Simulation summary

## trigonal TaNbCN (P3m1), at a pressure of 5 GPa
PW91 results
calculated Eg: 0.00 eV

## cubic Ag₂Se (Fm-3m)
PW91 results
Voigt–Reuss–Hill shear modulus: 4.27 GPa
Hill-averaged Young's modulus: 12.53 GPa
elastic stiffness constant C11: 64.73 GPa
elastic stiffness constant C12: 59.05 GPa
elastic stiffness constant C44: 5.62 GPa
ν (Hill average): 0.466